Computed values

We ran r²SCAN on NaGeP (P6$_3$mc) and found that its ΔE$_f$ is -0.36 eV per atom. We ran HSE on Ti$_2$Ge (P4/nmm) (remark: doubtful: it includes the strain energy of another functional's geometry) and found that its ΔE$_f$ is -0.63 eV per atom. We ran OFR2 on Cu$_2$RhFe (I$\bar{4}$m2) (remark: doubtful: it includes the strain energy of another functional's geometry) and found that its ΔE$_f$ is 0.03 eV per atom. When Tl$_5$Br$_4$I (C2/m) is calculated with GGA-PBEsol, the ΔE$_f$ is -0.86 eV per atom. We ran r²SCAN on TiSb4 (Cmmm) and found that its ΔE$_f$ is -0.08 eV per atom. We ran DFT-LDA on Ga$_2$In$_2$S$_3$Se$_3$ (R3) (remark: doubtful: it includes the strain energy of another functional's geometry) and found that its ΔE$_f$ is -0.52 eV per atom. We ran GGA-PBEsol on Ag$_2$YLaO$_2$ (Imma) and found that its ΔE$_f$ is -2.05 eV per atom. We ran SG4 on TaZr$_3$Mg$_5$ (Imm2) and found that its ΔE$_f$ is 0.07 eV per atom. We ran r2SCAN-L on LaNiRhSn2 (P4/nmm) (remark: doubtful: it includes the strain energy of another functional's geometry) and found that its ΔE$_f$ is -0.68 eV per atom. When In3AlGa2As3Sb3 (P31m) is calculated with LAK, the ΔE$_f$ is -0.36 eV per atom. We ran HSE on AgScFr$_2$Cl$_6$ (Fm$\bar{3}$m) and found that its ΔE$_f$ is -1.94 eV per atom. When In$_3$Sc$_6$CdMg$_2$ (C2/m) is calculated with DFT-LDA (remark: doubtful: it includes the strain energy of another functional's geometry), the ΔE$_f$ is -0.37 eV per atom. When Zn$_{12}$Mn (Im$\bar{3}$) is calculated with MACE-MPA-0 (machine-learned potential), the ΔE$_f$ is 0.03 eV per atom. We ran r2SCAN+D3(BJ)-ATM on SrSiO$_3$ (Pna2$_1$) and found that its ΔE$_f$ is -3.22 eV per atom. In experiments on SrSiO3 (C2/c), the formation enthalpy is -1633.9 kJ/mol (298 K). When HfSeTe (Cm) is calculated with r2SCAN+D3(BJ), the ΔE$_f$ is -1.26 eV per atom. When Ni$_4$La$_6$N$_6$Sb$_3$P (Amm2) is calculated with r2SCAN+rVV10 (remark: doubtful: it includes the strain energy of another functional's geometry), the ΔE$_f$ is -1.08 eV per atom.